Computed values

At the DFT-r2SCAN level, Mn4SeS3 in P-6m2 shows a highest magnetic moment on any atom of 4.27 μ_B, a volume magnetization μ0M of 0.00 T and a ferromagnetic stabilization energy relative to the lowest competing magnetic order of -209 meV per magnetic atom.
According to DFT-r2SCAN, U₃ZrN₄Te₂ in P4/mmm has a highest magnetic moment on any atom of 1.66 μ_B, a volume magnetization μ0M of 0.36 T, a spin polarization ratio at the Fermi energy (absolute value) of 100 % and a ferromagnetic stabilization energy relative to the lowest competing magnetic order of 25 meV per magnetic atom.
According to DFT-PBE, LiSc2Ag in P4/nmm has a highest magnetic moment on any atom of 0.19 μ_B, a volume magnetization μ0M of 0.06 T, a spin polarization ratio at the Fermi energy (absolute value) of 4 % and a ferromagnetic stabilization energy relative to the lowest competing magnetic order of 1 meV per magnetic atom.
At the r2SCAN+U level, Li₃FeO₄ in C2/c shows a highest magnetic moment on any atom of 2.53 μ_B, a volume magnetization μ0M of 0.00 T and a ferromagnetic stabilization energy relative to the lowest competing magnetic order of -17 meV per magnetic atom.